First-principles data

Boltzmann equation in r2SCAN predicts that Sn5Te6 (space group C2/m) (temperature: 300) (remark: without scattering by electrons; metallic, and in good metals electrons carry most of the heat; the lattice part leaves out scattering by electrons, so may be too high) has a mean lattice thermal conductivity in r2SCAN at 300 K of 1.11 W/(m K), a lattice thermal conductivity in its worst direction at 300 K by the Boltzmann equation in r2SCAN of 0.93 W/(m K) and a ratio of the best direction's lattice thermal conductivity to the worst's at 300 K by the Boltzmann equation in r2SCAN of 1.49.